Q: What does DFT (r2SCAN) give for K4ScTaCl12 [R-3m, rhombohedral] (remark: doubtful: it includes the strain energy of another functional's geometry)?
A: The E_form is -2.1 eV per atom.

Task: estimate the hybrid DFT (HSE06) result for a freestanding sheet of molybdenum ditelluride (MoTe2) (biaxial in-plane strain ε = -2.4%).
Answer: electron affinity χ 3.5 eV

Task: estimate the DFT (PBEsol) result for Cu2Sc2S3Se [C2, monoclinic] (under uniaxial strain of -1% in the [100] direction).
Answer: longest center-to-vertex distance in the Cu coordination polyhedron 2.444 angstrom

Task: estimate the HSE06@PBE result for rubidium hexafluorostannate (Rb2SnF6) [P-3, trigonal] (shear strain of +3.6% between the [0001] and [1-100] directions).
Answer: calculated smallest direct gap 7.492 eV